Simulation summary

Q: What does r²SCAN on HSE06 geometries give for W on Hf's site next to a vacancy of O in monoclinic HfO2 (space group P21/c) (charge +2, spin 1, on the O site with 3 Hf at a mean 2.08 Å, about C1 symmetry, nucleus: O with 1 W at 1.93 Å and 2 Hf at 2.12 to 2.22 Å, 1.93 Å from the atom with the most spin)?
A: The quadrupole coupling eQVzz/h of ¹⁷O is 2.84 MHz and the net spin on the atom (in its Voronoi cell) is 0.058 electrons.